Calculated properties

* geikielite (MgTiO3) (R-3), (11-20) surface, 10.2 Å film: GGA-PBEsol calculated bandgap 2.84 eV [experiment: bulk MgTiO3 (geikielite, R-3): band gap 3.7 eV]
* (010)-oriented orthorhombic TaNbBi<sub>2</sub> surface (Imm2, orthorhombic), film thickness 7.8 Å: GGA-PBE calculated bandgap 0.00 eV
* orthorhombic Ga<sub>5</sub>PAs<sub>2</sub>Sb<sub>2</sub> (Imm2, orthorhombic): BLYP calculated bandgap 0.00 eV
* (001)-oriented monoclinic NiNbO<sub>4</sub> surface (P2/c, monoclinic), film thickness 9.9 Å: HSE06 hybrid DFT calculated bandgap 1.89 eV
* (001)-oriented cubic SnS<sub>2</sub> surface (Fd-3m, cubic), film thickness 7.9 Å: HSE06@PBE calculated bandgap 1.93 eV [experiment: bulk SnS2 (CdI2 type, P-3m1): band gap 2.21 eV (indirect, optical absorption)]
* rock-salt SrO (Fm-3m, cubic): HSE06 hybrid DFT calculated bandgap 4.79 eV [experiment: band gap 5.77 eV]
* monoclinic BiSbSe<sub>3</sub> (C2/m, monoclinic), free-standing 2D crystal, 1 monolayer: revPBE+D3(BJ) calculated bandgap 0.89 eV
* BiSbSeTe2 (R3m), sheet, 2 layers: r2SCAN+D3(BJ) calculated bandgap 0.67 eV